DFT results

1. 4H-carborundum, P(Si)-O(i) associate, 4H polytype, charge +1, C1 symmetry, atom: the defect's O, with 1 C and 2 Si as neighbours: r²SCAN (remark: the defect has a further local mode, which wasn't calculated) on-site force constant (stiffest axis, with all other atoms held) 64.4 eV/Å², on-site force constant (middle axis, with all other atoms held) 14.6 eV/Å², on-site force constant (softest axis, with all other atoms held) 4.18 eV/Å²
2. beta-trisilicon tetranitride, C(Si)-O(i) associate, charge -2, C1 symmetry, atom: the defect's O, with 1 C as neighbours: r²SCAN (remark: further local modes may be missing) on-site force constant (stiffest axis, with all other atoms held) 72.7 eV/Å², on-site force constant (middle axis, with all other atoms held) 15.1 eV/Å², on-site force constant (softest axis, with all other atoms held) 4.76 eV/Å²
3. monoclinic hafnium(IV) oxide in #14, Si(Hf)-Va(Hf) associate, charge -4, C1 symmetry, atom: the defect's Si, with 4 O and 1 Hf as neighbours: r²SCAN on-site force constant (stiffest axis, with all other atoms held) 62.4 eV/Å², on-site force constant (middle axis, with all other atoms held) 45.7 eV/Å², on-site force constant (softest axis, with all other atoms held) 26.3 eV/Å²
4. c-elemental silicon, S(Si)-H(i) associate, charge +1, C3v symmetry, atom: the defect's S, with 3 Si as neighbours: r²SCAN on-site force constant (stiffest axis, with all other atoms held) 8.87 eV/Å², on-site force constant (middle axis, with all other atoms held) 8.76 eV/Å², on-site force constant (softest axis, with all other atoms held) 5.26 eV/Å²
5. α-aluminum(III) oxide, N(O)-Va(O) associate, charge -1, C1 symmetry, atom: the defect's N, with 4 Al as neighbours: r²SCAN on-site force constant (stiffest axis, with all other atoms held) 37.1 eV/Å², on-site force constant (middle axis, with all other atoms held) 28.0 eV/Å², on-site force constant (softest axis, with all other atoms held) 16.3 eV/Å²
6. quartz (silicon(IV) oxide) in #154, C(O)-F(i) associate, charge +1, C1 symmetry, atom: the defect's C, with 1 F and 2 Si as neighbours: r²SCAN on-site force constant (stiffest axis, with all other atoms held) 51.5 eV/Å², on-site force constant (middle axis, with all other atoms held) 34.3 eV/Å², on-site force constant (softest axis, with all other atoms held) 11.0 eV/Å²